DFT results

- Al4GaIrY in P4/mmm, No. 123: r2SCAN main component Vzz of the EFG tensor at Al 4.97 ×10²¹ V/m², ηQ(Al) 0.63, magnitude of CQ(Al) 17.6 MHz, frequency of the uppermost Al NQR line 4.95 MHz
- YCo3Sn2 in P6/mmm: r2SCAN average partial charge on yttrium by Bader partitioning 1.68 e, average partial charge on cobalt by Bader partitioning -0.42 e, average partial charge on tin by Bader partitioning -0.20 e
- CoRhCuGe in F-43m: r2SCAN reflectivity (450 nm) 46 %, reflectivity (550 nm) 56 %, reflectivity (633 nm) 55 %, reflectivity (650 nm) 56 %
- ZrAuKTe3 in P2_1/m, No. 11: r²SCAN shifted to the HSE06 gap+SOC RI at 589 nm (vibration direction 6° from a) 3.29, refractive index n along [010] at λ = 589 nm 3.42, RI at 589 nm (close to the ab-plane normal) 3.97